| formula | symmetry | case | theory | mean distance from In to its 12 nearest neighbours [Å] | mean distance from Sn to its 12 nearest neighbours [Å] |
|---|---|---|---|---|---|
| SnInAg₂ | P2/m | (3,3) superlattice | PBEsol | 3.077 | 3.102 |